HISS predicts that Bi replacing Si (Bi_Si) in β-trisilicon tetranitride in P6_3/m (total spin moment of 1 μB in the 0 charge state and 0 μB in the -1 charge state, with a metastable structure in the -1 charge state) (remark: one charge is never the lowest (negative U)) has a mass-weighted displacement ΔQ between the charge states (0/-1) of 3.26 amu^½ Å and a largest displacement of an atom between the charge states (0/-1) of 0.25 Å.
PBEsol on r2SCAN geometries predicts that a single Ba atom inserted into an amorphous SiN:H network with 20 at.% H (charge state 0, ground-state site in each structural model, averaged over models) (remark: not checked against measurements; the glass is a bond-switching model) has a solution energy (against bulk Ba) of -2.14 eV and a solution energy (against a free Ba atom) of -4.26 eV.
r2SCAN+rVV10 predicts that the band of the bend of OH bonded to Si (the 3rd highest in wavenumber of 3 such; one mode per cell) at the reacting site after the step O-H* + SiMe2(NMe2)2 → O-SiMe(NMe2)2* + CH4 on α-cristobalite SiO2(101) surface with 4.9 single silanol groups per nm² (simulation cell of 1.6 nm²) (remark: such values missed their lab check in r2SCAN+rVV10; the product may have lower forms; less sure, as it couples to atoms that were held) has a harmonic wavenumber of 893 cm-1 and a harmonic wavenumber with D in place of H of 653 cm-1.
rev-vdW-DF2 on r2SCAN+rVV10 geometries predicts that the reaction Si-CH3 + H2 → Si-H + CH4 of one molecule with one Si-CH3 bond in Si27C18O45H54 model of organosilicate glass (SiCOH) with a methyl-to-silicon ratio of 2:3 (one bond chosen as representative, 1.83 Å long, coordination 3 O + 1 C at the attacked Si and 3 H + 1 Si at the leaving C, angles to the bond at that C 109°, 111°, 112°) (remark: barely checked against measurements; the glass is a bond-switching model; other bonds change too; probably about 0.2 eV too low, to judge by coupled cluster on molecules) has a transition-state energy (relative to the free gas and the empty glass) of 2.93 eV and an activation barrier (from the molecule's lowest state beside the bond) of 2.98 eV.